am-InGaZnO4, H atom (neighbours Ga at 1.61 Å (which has 3 O), Zn at 2.02 Å (2 O); nearest O at 2.74 and 2.76 Å) at an O vacancy holding one H (charge -1; as H on metal; the missing O was bonded to 1 Ga and 2 Zn; nearest metals Ga at 1.7 Å, Zn at 1.9 Å, Zn at 2.1 Å, Ga at 3.2 Å and Ga at 3.6 Å) / DFT (r2SCAN) (remark: such values missed their lab check, which had only other elements; a learned potential made the glass; it may ionize in a larger cell; metals trap two of the electrons, and in HSE06 such forms are almost never as stable as charge +1) / ²H QCC (C_Q) 0.061 MHz / EFG asymmetry parameter η 0.16
amorphous In-Ga mixed oxide with a molar In-to-Ga ratio of 1:1, H atom (neighbours Ga at 1.63 Å (which has 3 O), Ga at 1.91 Å (4 O); nearest O at 2.45 and 2.70 Å) at an O vacancy holding two H (charge 0; as two H on metals; the missing O was bonded to 1 In and 2 Ga; nearest metals Ga at 1.9 Å, Ga at 2.0 Å, In at 2.2 Å, In at 3.2 Å and Ga at 3.2 Å) / HSE06 on r2SCAN geometries (remark: such values missed their lab check, which had only other elements; a learned potential made the glass) / ²H QCC (C_Q) 0.082 MHz / EFG asymmetry parameter η 0.09
amorphous In-Ga-Zn oxide (In:Ga:Zn = 3:2:1), H atom (neighbours Zn at 1.81 Å (which has 4 O), In at 1.89 Å (4 O); nearest O at 2.38 and 2.52 Å) at interstitial H (charge -1; as H on metal; nearest metals Zn at 1.8 Å, In at 1.9 Å, Ga at 2.9 Å, Zn at 3.1 Å and In at 3.1 Å) / DFT (r2SCAN) (remark: such values missed their lab check, which had only other elements; a learned potential made the glass; usually not the lowest form at this charge) / ²H QCC (C_Q) 0.062 MHz / EFG asymmetry parameter η 0.02
amorphous oxide with a metal composition of In:Ga:Zn = 1:1:2, H atom (of a hydroxyl; nearest O at 0.984 and 1.85 Å; its O has Ga at 1.85 Å (which has 4 O), In at 2.36 Å (4 O), In at 2.44 Å (5 O)) at interstitial H (charge -1; as a hydroxyl; nearest metals Ga at 2.4 Å, In at 2.7 Å, In at 2.8 Å, Zn at 3.0 Å and In at 3.0 Å) / HSE06 on r2SCAN geometries (remark: such values missed their lab check, which had only other elements; a learned potential made the glass; it may ionize in a larger cell; metals trap two of the electrons, and in HSE06 such forms are almost never as stable as charge +1; includes a lasting rearrangement of the glass) / ²H QCC (C_Q) 0.241 MHz / EFG asymmetry parameter η 0.08
amorphous oxide with a metal composition of In:Ga:Zn = 1:2:1, H atom (neighbours Ga at 1.54 Å (which has 3 O); nearest O at 2.48 and 2.50 Å) at interstitial H (charge -1; as H on metal; nearest metals Ga at 1.5 Å, Ga at 2.7 Å, In at 2.8 Å, Ga at 3.0 Å and Ga at 3.0 Å) / HSE06 on r2SCAN geometries (remark: such values missed their lab check, which had only other elements; a learned potential made the glass; usually not the lowest form at this charge; includes a lasting rearrangement of the glass) / ²H QCC (C_Q) 0.081 MHz / EFG asymmetry parameter η 0.07
amorphous oxide with a metal composition of In:Ga:Zn = 3:1:1, H atom (of a hydroxyl; nearest O at 0.971 and 2.14 Å; its O has Ga at 2.03 Å (which has 6 O), In at 2.18 Å (4 O), In at 2.22 Å (6 O)) at interstitial H (charge -1; as a hydroxyl; nearest metals Ga at 2.3 Å, In at 2.5 Å, In at 2.5 Å, In at 2.8 Å and Ga at 2.9 Å) / DFT (r2SCAN) (remark: such values missed their lab check, which had only other elements; a learned potential made the glass; it may ionize in a larger cell; metals trap two of the electrons, and in HSE06 such forms are almost never as stable as charge +1; includes a lasting rearrangement of the glass) / ²H QCC (C_Q) 0.280 MHz / EFG asymmetry parameter η 0.03
amorphous oxide with a metal composition of In:Ga:Zn = 4:2:3, H atom (neighbours In at 1.83 Å (which has 5 O), In at 2.14 Å (5 O); nearest O at 2.48 and 2.49 Å) at interstitial H (charge -1; as H on metal; nearest metals In at 1.8 Å, In at 2.1 Å, Zn at 2.5 Å, Ga at 2.5 Å and Zn at 3.2 Å) / LAK on r2SCAN geometries (remark: such values missed their lab check, which had only other elements; a learned potential made the glass; usually not the lowest form at this charge) / ²H QCC (C_Q) 0.062 MHz / EFG asymmetry parameter η 0.02
amorphous In-Zn mixed oxide with a molar In-to-Zn ratio of 1:3, H atom (of a hydroxyl; nearest O at 0.968 and 2.22 Å; its O has Zn at 2.05 Å (which has 4 O), Zn at 2.09 Å (4 O), Zn at 2.13 Å (5 O)) at interstitial H (charge +1; as a hydroxyl; nearest metals Zn at 2.3 Å, Zn at 2.4 Å, Zn at 2.5 Å, Zn at 2.6 Å and Zn at 2.7 Å) / DFT (r2SCAN) (remark: such values missed their lab check, which had only other elements; a learned potential made the glass) / ²H QCC (C_Q) 0.295 MHz / EFG asymmetry parameter η 0.01
amorphous In-Ga mixed oxide with a molar In-to-Ga ratio of 1:2, H atom (of a hydroxyl; nearest O at 0.977 and 1.79 Å; its O has In at 2.09 Å (which has 5 O), In at 2.15 Å (6 O)) at an O vacancy holding two H (charge +2; as one H on metal and a hydroxyl; the missing O was bonded to 1 In and 2 Ga; nearest metals Ga at 1.8 Å, In at 2.1 Å, Ga at 2.2 Å, In at 3.3 Å and Ga at 3.6 Å) / HSE06 on r2SCAN geometries (remark: such values missed their lab check, which had only other elements; a learned potential made the glass; the structure isn't a minimum in HSE06) / ²H QCC (C_Q) 0.252 MHz / EFG asymmetry parameter η 0.09
amorphous oxide with a metal composition of In:Ga:Zn = 5:1:3, H atom (of a hydroxyl; nearest O at 0.991 and 1.78 Å; its O has Zn at 2.00 Å (which has 3 O), Zn at 2.11 Å (4 O), Zn at 2.16 Å (5 O)) at interstitial H (charge -1; as a hydroxyl; nearest metals Zn at 2.3 Å, Zn at 2.6 Å, Zn at 2.6 Å, In at 2.7 Å and Ga at 3.0 Å) / LAK on r2SCAN geometries (remark: such values missed their lab check, which had only other elements; a learned potential made the glass; it may ionize in a larger cell; metals trap two of the electrons, and in HSE06 such forms are almost never as stable as charge +1) / ²H QCC (C_Q) 0.219 MHz / EFG asymmetry parameter η 0.05
amorphous oxide with a metal composition of In:Ga:Zn = 1:3:2, H atom (neighbours Ga at 1.62 Å (which has 3 O), Zn at 2.16 Å (5 O), Zn at 2.18 Å (4 O); nearest O at 2.56 and 2.59 Å) at an O vacancy holding one H (charge +1; as H on metal; the missing O was bonded to 1 Ga and 3 Zn; nearest metals Ga at 1.7 Å, Zn at 2.1 Å, Zn at 2.1 Å, Zn at 2.3 Å and Ga at 3.0 Å) / LAK on r2SCAN geometries (remark: such values missed their lab check, which had only other elements; a learned potential made the glass) / ²H QCC (C_Q) 0.060 MHz / EFG asymmetry parameter η 0.12
amorphous Ga-Zn mixed oxide with a molar Ga-to-Zn ratio of 1:5, H atom (of a hydroxyl; nearest O at 0.968 and 2.31 Å; its O has Zn at 2.02 Å (which has 4 O), Zn at 2.11 Å (5 O), Zn at 2.12 Å (4 O)) at interstitial H (charge +1; as a hydroxyl; nearest metals Zn at 2.3 Å, Zn at 2.4 Å, Zn at 2.5 Å, Zn at 2.7 Å and Zn at 2.7 Å) / HSE06 on r2SCAN geometries (remark: such values missed their lab check, which had only other elements; a learned potential made the glass; includes a lasting rearrangement of the glass) / ²H QCC (C_Q) 0.296 MHz / EFG asymmetry parameter η 0.02
amorphous oxide with a metal composition of In:Ga:Zn = 2:1:2, H atom (neighbours Zn at 1.61 Å (which has 3 O), In at 2.17 Å (5 O); nearest O at 2.56 and 2.88 Å) at an O vacancy holding two H (charge +2; as one H on metal and a hydroxyl; the missing O was bonded to 2 In, 1 Ga and 1 Zn; nearest metals Zn at 1.9 Å, In at 2.2 Å, Ga at 2.4 Å, In at 2.6 Å and Zn at 3.2 Å) / HSE06 on r2SCAN geometries (remark: such values missed their lab check, which had only other elements; a learned potential made the glass) / ²H QCC (C_Q) 0.064 MHz / EFG asymmetry parameter η 0.11
amorphous Ga-Zn oxide (Ga:Zn = 2:1), H atom (neighbours Ga at 1.57 Å (which has 3 O), Zn at 1.88 Å (4 O); nearest O at 2.61 and 2.62 Å) at an O vacancy holding one H (charge +1; as H on metal; the missing O was bonded to 2 Ga and 1 Zn; nearest metals Ga at 1.8 Å, Zn at 2.0 Å, Ga at 2.5 Å, Zn at 3.1 Å and Ga at 3.3 Å) / DFT (r2SCAN) (remark: such values missed their lab check, which had only other elements; a learned potential made the glass) / ²H QCC (C_Q) 0.095 MHz / EFG asymmetry parameter η 0.04
amorphous In-Ga oxide (In:Ga = 3:1), H atom (of a hydroxyl; nearest O at 0.975 and 2.03 Å; its O has In at 2.22 Å (which has 6 O), In at 2.26 Å (6 O), In at 2.60 Å (7 O)) at interstitial H (charge +1; as a hydroxyl; nearest metals In at 2.6 Å, In at 2.7 Å, In at 2.8 Å, Ga at 2.9 Å and In at 3.5 Å) / LAK on r2SCAN geometries (remark: such values missed their lab check, which had only other elements; a learned potential made the glass) / ²H QCC (C_Q) 0.270 MHz / EFG asymmetry parameter η 0.02
amorphous oxide with a metal composition of In:Ga:Zn = 1:3:6, H atom (of a hydroxyl; nearest O at 0.988 and 1.82 Å; its O has Ga at 1.89 Å (which has 3 O), Ga at 1.95 Å (4 O)) at an O vacancy holding two H (charge +2; as one H on metal and a hydroxyl; the missing O was bonded to 1 Ga and 3 Zn; nearest metals Ga at 1.7 Å, Zn at 2.0 Å, Zn at 2.1 Å, Zn at 2.4 Å and Ga at 3.3 Å) / HSE06 on r2SCAN geometries (remark: such values missed their lab check, which had only other elements; a learned potential made the glass; includes a lasting rearrangement of the glass) / ²H QCC (C_Q) 0.229 MHz / EFG asymmetry parameter η 0.11